DFT results

Ag7In (space group Fm-3m); DFT (r2SCAN) (remark: without LO-TO splitting); highest zone-center phonon frequency 165 cm-1
EuYSi4N7 (space group P63mc); DFT (r2SCAN) (remark: has imaginary modes; without LO-TO splitting); highest zone-center phonon frequency 1057 cm-1
ZnWN2 (space group P63/mmc); DFT (r2SCAN) (remark: without LO-TO splitting); highest zone-center phonon frequency 745 cm-1
Co(O2)F2 (space group P2/c); r²SCAN+U+rVV10 (remark: without LO-TO splitting); highest zone-center phonon frequency 1614 cm-1